{"formula": "TiN(111), with a full layer of F in the places of the next N versus amorphous SiO2 with 4.1 OH per nm²", "case": "initial uptake of Mo(CO)6 with no inhibitor, precursor at 10 Pa", "xc": "transition-state theory on r2SCAN+rVV10 (no better than guessing on published processes)", "remark": "this method missed its lab check on sticking probabilities; first steps on ideal surfaces, not a film's selectivity; one patch of a glass that a learned potential made; the slab has a lower form; this approach missed its lab check on selectivity; uptake on F-covered TiN may be too low", "log10 of the uptake rate on F-covered TiN over that on SiO2 (150 °C)": -7.8, "log10 of the uptake rate on F-covered TiN over that on SiO2 (250 °C)": -6.0, "log10 of the uptake rate on F-covered TiN over that on SiO2 (350 °C)": -4.8}